First-principles data

When a neutral Hg-on-Te antisite (Hg_Te) (site 4 of 6) in Hg₇SeTe₆ (Cm) (42 atoms per supercell) is calculated with r²SCAN, the mean outward relaxation of the nearest neighbours around the defect is 0.038 Å and the largest displacement magnitude among host-lattice atoms is 0.359 Å. We ran LDA on a (112̄0) slab of InGaTe (P3m1) (6.2 Å thick film) and found that its density of states within about 0.2 eV of the Fermi energy is 0.190 states/eV per atom. When a (112̄0) slab of Sc₂O (P3̄m1) (4.8 Å thick film) is calculated with PBEsol, the density of states within about 0.2 eV of the Fermi energy is 1.247 states/eV per atom. We ran PBEsol on a (11-20) film of LaY4Al2 (about 8 Å thick (on the ordered crystal's own axes), with Cd for the outermost Al) and found that its density of states within about 0.2 eV of the Fermi energy is 1.198 states/eV per atom. When Ni substituting for Pd (Ni_Pd) in HfCoPdIn (F4̄3m) (1 out of 8) is calculated with PBEsol, the ΔE_sub is 0.40 eV. When the (100) surface of CaAg2SnS4 (I-42m) (15.3 Å film) is calculated with MACE-MPA-0+D3(BJ) (machine-learned potential), the surface energy per unit area is 0.80 J m⁻². When Au2CuAgS8 (P2) is calculated with HSE06, the volume is 20.3 Å3/atom. We ran HSE06 on Sn substituting for Al (Sn_Al) (site 9 of 9) in InAl₉Sb₁₀ (P1) (1 out of 18) and found that its calculated max. energy gap near E_F is 0.747 eV and its calculated occupied-unoccupied gap is 0.000 eV. We ran HISS on ZrMo₃S₈ (P6̄m2) and found that its density of states within about 0.4 eV of the Fermi energy is 0.088 states/eV per atom. We ran PBEsol on the (100) surface of Y4Al2O (I4/mmm) (4.5 Å film) and found that its calculated E_gap is 0.00 eV. When Nb substituting for Zr (Nb_Zr) in HfZrO (P2₁/c) (1 out of 8) is calculated with HSEsol, the density of states within about 0.4 eV of the Fermi energy is 0.257 states/eV per atom. When a (100) slab of RbMgAgTe₂ (I4̄m2) (6.7 Å thick film) is calculated with HISS+SOC, the calculated minimum direct band gap is 1.359 eV. We ran HSE06 on C on a lattice site (C_Ge) in hexagonal-diamond germanium (P6₃/mmc) (1 out of 48) and found that its calculated max. energy gap near E_F is 0.252 eV and its calculated occupied-unoccupied gap is 0.252 eV. We ran HSE06 on a (100) slab of Cd₂OSe (Cmc2₁) (3.7 Å thick film) and found that its calculated E_gap is 2.78 eV. We ran SOGGA11 on Ni substituting for Ga (Ni_Ga) in Ta₂GaC MAX phase (1 out of 8) (remark: doubtful: it includes the strain energy of another functional's geometry) and found that its ΔE_sub is 0.53 eV. When Pb substituting for Ge (Pb_Ge) (site 1 of 2) in La₈Ge₅Te (I4̄) (1 out of 10) is calculated with r²SCAN, the density of states within about 0.4 eV of the Fermi energy is 0.698 states/eV per atom.